Calculated properties

At the PBEsol on rescaled r²SCAN geometries level, an extra O atom in amorphous Ir45Ta55 (mean over cells, without zero-point energy) (remark: not checked against measurements; a site's energy may be too low, if the glass itself settled; a learned potential made the glass) shows an absorption energy per atom at the most stable site relative to triplet-state O₂ gas of -3.54 eV. At the PBEsol on rescaled r²SCAN geometries level, one oxygen atom introduced into the amorphous WN structure (most favorable site in a single supercell, 1.98, 2.07 and 2.14 Å from nearby W atoms, zero-point energy not included) (remark: not checked against measurements; the glass itself settled at a site, which makes this unsure; a learned potential made the glass) shows an absorption energy per atom at the most stable site relative to triplet-state O₂ gas of -2.63 eV. According to PBEsol on rescaled r²SCAN geometries, one boron atom introduced into the amorphous MoN structure (in one cell, at the most stable site, with nearby atoms N 1.42, N 1.44, N 1.48, Mo 2.41, Mo 2.55, Mo 2.66 Å away, without zero-point energy) (remark: not checked against measurements; a learned potential made the glass) has a solution energy at the most stable site (per atom, from α-rhombohedral B) of -0.94 eV.